At the DD-r2SCAN level, the Y_Zr–La_Zr complex in ordered Hf0.5Zr0.5O2 in No. 7 (ordered phase of the alloy, minimum-energy defect configuration at each q) (remark: not checked against measurements) shows a minimum principal component of the elastic dipole tensor for q = 0 (positive = expansive) of 14.6 eV, an intermediate eigenvalue of the elastic dipole tensor in charge state 0 (positive for lattice expansion) of 31.3 eV and a largest principal value of the elastic dipole tensor in charge state 0 (positive for lattice expansion) of 38.3 eV.
At the HSE06 level, Al on Si's site next to a vacancy of O in ZrSiO4 in I41/amd (in its lowest form at each charge) (remark: the supercell may bias an open shell's anisotropy; not checked against measurements) shows a lowest of the three principal elastic dipole components, charge +2, Fermi level pinned to the VBM (positive = lattice dilation) of 2.8 eV, a median eigenvalue of Pij for q = +2 and EF = Ev (positive = lattice expansion) of 4.6 eV and a P1 in the +2 charge state for EF = Ev (elastic dipole principal values ordered P1 ≥ P2 ≥ P3, positive for dilatation of the crystal) of 16.9 eV.
At the HSE06 level, interstitial Ni in monoclinic HfO2 in P21/c (in its lowest form at each charge) (remark: the supercell may bias an open shell's anisotropy; not checked against measurements) shows a lowest of the three principal elastic dipole components, charge +1, Fermi level pinned to the VBM (positive = lattice dilation) of 2.7 eV, a median eigenvalue of Pij for q = +1 and EF = Ev (positive = lattice expansion) of 8.5 eV and a P1 in the +1 charge state for EF = Ev (elastic dipole principal values ordered P1 ≥ P2 ≥ P3, positive for dilatation of the crystal) of 11.6 eV.
At the DD-r2SCAN level, the Be_i–Zn_Ga complex in gallium(III) nitride (GaN) (ground-state configuration in each charge state) (remark: not checked against measurements) shows a lowest of the three principal elastic dipole components, charge +1, Fermi level pinned to the VBM (positive = lattice dilation) of 6.7 eV, a median eigenvalue of Pij for q = +1 and EF = Ev (positive = lattice expansion) of 7.5 eV and a P1 in the +1 charge state for EF = Ev (elastic dipole principal values ordered P1 ≥ P2 ≥ P3, positive for dilatation of the crystal) of 11.0 eV.
At the r2SCAN level, the N_O–Ga_Al complex in theta-aluminum oxide (ground-state configuration in each charge state) (remark: not checked against measurements) shows a lowest of the three principal elastic dipole components, charge +1, Fermi level pinned to the VBM (positive = lattice dilation) of -4.7 eV, a median eigenvalue of Pij for q = +1 and EF = Ev (positive = lattice expansion) of 8.9 eV and a P1 in the +1 charge state for EF = Ev (elastic dipole principal values ordered P1 ≥ P2 ≥ P3, positive for dilatation of the crystal) of 14.4 eV.
At the HSE06 level, the Hf_Al–B_Al complex in aluminum nitride (AlN) (ground-state configuration in each charge state) (remark: not checked against measurements) shows a minimum principal component of the elastic dipole tensor for q = 0 (positive = expansive) of -7.5 eV, an intermediate eigenvalue of the elastic dipole tensor in charge state 0 (positive for lattice expansion) of -1.1 eV and a largest principal value of the elastic dipole tensor in charge state 0 (positive for lattice expansion) of 3.1 eV.
At the r2SCAN level, the V_O–Nb_Zr complex in monoclinic zirconium dioxide (ground-state configuration in each charge state) (remark: not checked against measurements) shows a lowest of the three principal elastic dipole components, charge +1, Fermi level pinned to the VBM (positive = lattice dilation) of -8.7 eV, a median eigenvalue of Pij for q = +1 and EF = Ev (positive = lattice expansion) of -7.5 eV and a P1 in the +1 charge state for EF = Ev (elastic dipole principal values ordered P1 ≥ P2 ≥ P3, positive for dilatation of the crystal) of -3.4 eV.
According to r2SCAN, the Zr_La–Hf_La complex in hexagonal lanthana in No. 164 (ground-state configuration in each charge state) (remark: the supercell may bias an open shell's anisotropy; not checked against measurements) has a lowest of the three principal elastic dipole components, charge -1, Fermi level pinned to the VBM (positive = lattice dilation) of -15.8 eV, a median eigenvalue of Pij for q = -1 and EF = Ev (positive = lattice expansion) of -5.5 eV and a P1 in the -1 charge state for EF = Ev (elastic dipole principal values ordered P1 ≥ P2 ≥ P3, positive for dilatation of the crystal) of -4.4 eV.
At the HSE06 level, the V_Zn–Cu_Zn complex in cubic zinc sulphide (most stable configuration on the diffusion path) (remark: the pair may not be bound; not checked against measurements) shows a lowest of the three principal elastic dipole components, charge -3, Fermi level pinned to the VBM (positive = lattice dilation) of -3.7 eV, a median eigenvalue of Pij for q = -3 and EF = Ev (positive = lattice expansion) of -3.7 eV and a P1 in the -3 charge state for EF = Ev (elastic dipole principal values ordered P1 ≥ P2 ≥ P3, positive for dilatation of the crystal) of -3.6 eV.
At the PBEsol level, In on Sc's site next to a vacancy of Sc in cubic Sc2O3 in Ia-3 (in the lowest form on its migration path) (remark: a rival form or path lies close; not checked against measurements) shows a lowest of the three principal elastic dipole components, charge -3, Fermi level pinned to the VBM (positive = lattice dilation) of 11.2 eV, a median eigenvalue of Pij for q = -3 and EF = Ev (positive = lattice expansion) of 13.4 eV and a P1 in the -3 charge state for EF = Ev (elastic dipole principal values ordered P1 ≥ P2 ≥ P3, positive for dilatation of the crystal) of 19.7 eV.
At the HSE06 level, the N_O–Hf_Ga complex in monoclinic gallium(III) oxide (ground-state configuration in each charge state) (remark: not checked against measurements) shows a minimum principal component of the elastic dipole tensor for q = 0 (positive = expansive) of 10.5 eV, an intermediate eigenvalue of the elastic dipole tensor in charge state 0 (positive for lattice expansion) of 11.6 eV and a largest principal value of the elastic dipole tensor in charge state 0 (positive for lattice expansion) of 13.8 eV.
According to PBEsol, the Mn_i defect in cubic yttria in No. 206 (most stable configuration on the diffusion path) (remark: a rival form or path lies close; the supercell may bias an open shell's anisotropy; not checked against measurements) has a lowest of the three principal elastic dipole components, charge +2, Fermi level pinned to the VBM (positive = lattice dilation) of 8.4 eV, a median eigenvalue of Pij for q = +2 and EF = Ev (positive = lattice expansion) of 10.7 eV and a P1 in the +2 charge state for EF = Ev (elastic dipole principal values ordered P1 ≥ P2 ≥ P3, positive for dilatation of the crystal) of 13.6 eV.